First-principles data

Task: estimate the HSE06 result for MoSrTeO$_6$ (space group P312) (on the lattice of SrMnTeO6).
Answer: calculated smallest valence-to-conduction band gap at the same k-point 1.513 eV, elastic constant C$_{11}$ 233.1 GPa, elastic constant C$_{12}$ 211.9 GPa, elastic constant C$_{13}$ 90.14 GPa, elastic constant C$_{33}$ 150.4 GPa and elastic constant C$_{44}$ 48.68 GPa

Task: estimate the AM05 result for PtLa$_2$Ba (space group R$\bar{3}$m).
Answer: formation energy -0.48 eV/atom

Task: estimate the PBEsol result for AlLi$_3$La$_2$Ge$_4$ (space group P$\bar{4}$m2).
Answer: mean density of states in a window of roughly ±0.2 eV centred on E$_F$ 0.117 states/eV per atom

Task: estimate the PBE0 result for Tl$_2$SrBaI$_6$ (space group R3).
Answer: calculated smallest valence-to-conduction band gap at the same k-point 5.043 eV and optical transition energy (median) 7.396 eV

Q: What does MACE-MPA-0 (machine-learned potential) give for CuRh$_5$Ni$_4$ (space group P4/mmm)?
A: The lowest optical-branch frequency at the BZ center (negative for an imaginary mode) is 59.06 cm⁻¹.

Measurements on unstrained CrB2 (P6/mmm) find a density of 5.15 g/cm³. Measurements on unstrained CrB2 (hexagonal, P6/mmm) find a = 2.969 Å.
Task: estimate the PBEsol result for AlB2-type chromium diboride (+1% biaxial strain in the (0001) plane).
Answer: cell parameter a 2.982 Å, c 2.876 Å, theoretical density 5.519 g/cc, mean distance to the closest neighbouring atom 1.896 Å, shortest center-to-vertex distance in the Cr coordination polyhedron 2.243 Å and maximum first-shell bond length around chromium 2.243 Å

Task: estimate the PBEsol result for ordered ScTe$_{0.5}$S$_{0.5}$ (space group R3m) (-1% biaxial strain in the (10-10) plane).
Answer: atomic volume 20.1 A^3/atom

Task: estimate the r2SCAN50+SOC result for C9H8INO2S (space group P-1) (at 6 GPa).
Answer: calculated smallest valence-to-conduction band gap at the same k-point 5.770 eV